DFT results

Q: What does r2SCAN give for C1 Cd1 Ti2 in P6₃/mmc?
A: The shear modulus is 70 GPa and the Young's modulus is 178 GPa.

Task: estimate the diffusion Monte Carlo on cohesion (with LDA's fixed nodes, against r2SCAN) result for Ba1 Cs1 I3 in Pnma.
Answer: correction by diffusion Monte Carlo to the cohesive energy 0.14 eV per atom

Task: estimate the r2SCAN+U result for V4O5 in I4/m.
Answer: energy of formation -2.3 eV/atom

Q: What does r2SCAN+rVV10 give for the (101̄) surface of Ca5 P8 in C2/m?
A: The surface energy is 0.8 J/m2.